{"formula": "orthorhombic MnSO3·3H2O", "sg": "P212121", "xc": "r2SCAN+U+rVV10", "electrons per atom (filled shells, Mn 3d)": 5.2, "band centre from the valence band top (filled shells, Mn 3d) [eV]": -1.99, "electrons per atom (filled shells, H 1s)": 0.4, "band centre from the valence band top (filled shells, H 1s) [eV]": -8.14, "electrons per atom (filled shells, S 3p)": 2.1, "band centre from the valence band top (filled shells, S 3p) [eV]": -5.55}
{"formula": "Y2O3", "sg": "R-3c", "xc": "DFT-r2SCAN", "electrons per atom (filled shells, Y 4d)": 1.2, "band centre from the valence band top (filled shells, Y 4d) [eV]": -1.81, "electrons per atom (filled shells, O 2p)": 4.9, "band centre from the valence band top (filled shells, O 2p) [eV]": -1.22}
{"formula": "monoclinic CaPu(PO4)2", "sg": "C2/m", "xc": "r2SCAN+U", "electrons per atom (filled shells, Pu 6d)": 1.3, "band centre from the valence band top (filled shells, Pu 6d) [eV]": -4.25, "electrons per atom (filled shells, Pu 5f)": 4.7, "band centre from the valence band top (filled shells, Pu 5f) [eV]": -1.70, "electrons per atom (filled shells, P 3p)": 1.0, "band centre from the valence band top (filled shells, P 3p) [eV]": -5.10}
{"formula": "orthorhombic Ca7InN4", "sg": "Pbam", "xc": "DFT-r2SCAN", "electrons per atom (filled shells, In 5s)": 1.6, "band centre from the Fermi level (filled shells, In 5s) [eV]": -5.10, "electrons per atom (filled shells, In 5p)": 2.7, "band centre from the Fermi level (filled shells, In 5p) [eV]": -1.13, "electrons per atom (filled shells, N 2p)": 4.9, "band centre from the Fermi level (filled shells, N 2p) [eV]": -1.34}
{"formula": "Ba2NiPt3Sb4", "sg": "P-4m2", "xc": "DFT-r2SCAN", "electrons per atom (filled shells, Ba 5p)": 6.0, "band centre from the Fermi level (filled shells, Ba 5p) [eV]": -13.47, "electrons per atom (filled shells, Ni 3d)": 9.0, "band centre from the Fermi level (filled shells, Ni 3d) [eV]": -1.33, "electrons per atom (filled shells, Pt 5d)": 9.2, "band centre from the Fermi level (filled shells, Pt 5d) [eV]": -3.52}
{"formula": "tetragonal Na2MnGe2Se6", "sg": "I4/mcm", "xc": "r2SCAN+rVV10", "electrons per atom (filled shells, Mn 3d)": 5.3, "band centre from the valence band top (filled shells, Mn 3d) [eV]": -2.49, "electrons per atom (filled shells, Ge 4s)": 1.3, "band centre from the valence band top (filled shells, Ge 4s) [eV]": -9.43, "electrons per atom (filled shells, Ge 4p)": 2.3, "electrons per atom (filled shells, Se 4p)": 4.6}
{"formula": "ScMgRhIn3", "sg": "Pmma", "xc": "DFT-r2SCAN", "electrons per atom (filled shells, In 5p)": 2.4, "band centre from the Fermi level (filled shells, In 5p) [eV]": -3.03}
{"formula": "LaPdTl", "sg": "P-62m", "xc": "DFT-r2SCAN", "electrons per atom (filled shells, Tl 6s)": 1.3, "band centre from the Fermi level (filled shells, Tl 6s) [eV]": -6.73, "electrons per atom (filled shells, Tl 6p)": 1.9, "band centre from the Fermi level (filled shells, Tl 6p) [eV]": -1.93}
{"formula": "orthorhombic La2Rh7P4", "sg": "Pmn21", "xc": "DFT-r2SCAN", "electrons per atom (filled shells, P 3p)": 3.4, "band centre from the Fermi level (filled shells, P 3p) [eV]": -4.90}
{"formula": "trigonal Tl3CaNi2F9", "sg": "P-3m1", "xc": "r2SCAN+U", "electrons per atom (filled shells, F 2p)": 5.7, "band centre from the valence band top (filled shells, F 2p) [eV]": -2.94}
{"formula": "triclinic C26H22Cl2IrN6", "sg": "P-1", "xc": "r2SCAN+rVV10", "electrons per atom (filled shells, Ir 5d)": 7.1, "band centre from the valence band top (filled shells, Ir 5d) [eV]": -3.30, "electrons per atom (filled shells, C 2p)": 2.7, "band centre from the valence band top (filled shells, C 2p) [eV]": -5.47, "electrons per atom (filled shells, N 2p)": 3.4, "band centre from the valence band top (filled shells, N 2p) [eV]": -5.74}
{"formula": "Sc2ZrSnN", "sg": "P4/mmm", "xc": "DFT-r2SCAN", "electrons per atom (filled shells, Sn 5p)": 3.2, "band centre from the Fermi level (filled shells, Sn 5p) [eV]": -3.23, "electrons per atom (filled shells, N 2p)": 4.2, "band centre from the Fermi level (filled shells, N 2p) [eV]": -4.85}
{"formula": "rock-salt holmium monoselenide", "xc": "DFT-r2SCAN", "electrons per atom (filled shells, Ho 5d)": 2.3, "electrons per atom (filled shells, Se 4p)": 4.5, "band centre from the Fermi level (filled shells, Se 4p) [eV]": -5.46}
{"formula": "Sc4Cu3In", "sg": "R-3m", "xc": "DFT-r2SCAN", "electrons per atom (filled shells, In 5p)": 3.0, "band centre from the Fermi level (filled shells, In 5p) [eV]": -2.30}
{"formula": "monoclinic Na2Bi(CO3)(PO4)", "sg": "P21/m", "xc": "DFT-r2SCAN", "electrons per atom (filled shells, Bi 6s)": 1.8, "band centre from the valence band top (filled shells, Bi 6s) [eV]": -8.24, "electrons per atom (filled shells, Bi 6p)": 1.3, "band centre from the valence band top (filled shells, Bi 6p) [eV]": -4.03, "electrons per atom (filled shells, C 2p)": 1.4, "band centre from the valence band top (filled shells, C 2p) [eV]": -5.83}
{"formula": "cubic TiCoNiGa", "sg": "F-43m", "xc": "DFT-r2SCAN", "electrons per atom (filled shells, Ga 4s)": 1.2, "band centre from the Fermi level (filled shells, Ga 4s) [eV]": -7.85, "electrons per atom (filled shells, Ga 4p)": 2.9, "band centre from the Fermi level (filled shells, Ga 4p) [eV]": -3.72}
{"formula": "orthorhombic Ba2Zn2Sn", "sg": "Cmmm", "xc": "DFT-r2SCAN", "electrons per atom (filled shells, Sn 5p)": 3.9, "band centre from the Fermi level (filled shells, Sn 5p) [eV]": -1.30}
{"formula": "monoclinic Ge2ICl3", "sg": "C2/m", "xc": "r2SCAN+rVV10", "electrons per atom (filled shells, Ge 4s)": 1.9, "band centre from the valence band top (filled shells, Ge 4s) [eV]": -5.94, "electrons per atom (filled shells, Ge 4p)": 1.6, "electrons per atom (filled shells, I 5p)": 5.1, "band centre from the valence band top (filled shells, I 5p) [eV]": -1.73, "electrons per atom (filled shells, Cl 3p)": 5.3}
{"formula": "triclinic C10H12CoN2O8P2", "sg": "P-1", "xc": "r2SCAN+rVV10", "electrons per atom (filled shells, N 2p)": 3.4, "band centre from the valence band top (filled shells, N 2p) [eV]": -5.14, "electrons per atom (filled shells, H 1s)": 0.6, "band centre from the valence band top (filled shells, H 1s) [eV]": -7.09, "electrons per atom (filled shells, Co 3d)": 7.2, "band centre from the valence band top (filled shells, Co 3d) [eV]": -1.86}
{"formula": "orthorhombic VAlGe", "sg": "Fdd2", "xc": "DFT-r2SCAN", "electrons per atom (filled shells, Ge 4p)": 2.9, "band centre from the Fermi level (filled shells, Ge 4p) [eV]": -3.72}
{"formula": "orthorhombic Cr2GeN", "sg": "Cmcm", "xc": "DFT-r2SCAN", "electrons per atom (filled shells, N 2p)": 4.2, "band centre from the Fermi level (filled shells, N 2p) [eV]": -5.65}
{"formula": "orthorhombic BaLaAgSe3", "sg": "Pnma", "xc": "r2SCAN+rVV10", "electrons per atom (filled shells, Ag 4d)": 9.8, "band centre from the valence band top (filled shells, Ag 4d) [eV]": -3.89, "electrons per atom (filled shells, Ba 5p)": 6.0, "band centre from the valence band top (filled shells, Ba 5p) [eV]": -12.81, "electrons per atom (filled shells, La 5d)": 1.8, "electrons per atom (filled shells, La 4f)": 0.2}
{"formula": "monoclinic La3Al2TiO9", "sg": "C2/m", "xc": "r2SCAN+U", "electrons per atom (filled shells, La 5d)": 1.1, "band centre from the valence band top (filled shells, La 5d) [eV]": -5.72, "electrons per atom (filled shells, La 4f)": 0.2, "band centre from the valence band top (filled shells, La 4f) [eV]": -4.62, "electrons per atom (filled shells, Al 3p)": 0.6, "band centre from the valence band top (filled shells, Al 3p) [eV]": -6.94}
{"formula": "Ti3AuCN", "sg": "P-3m1", "xc": "DFT-r2SCAN", "electrons per atom (filled shells, N 2p)": 4.2, "band centre from the Fermi level (filled shells, N 2p) [eV]": -5.69}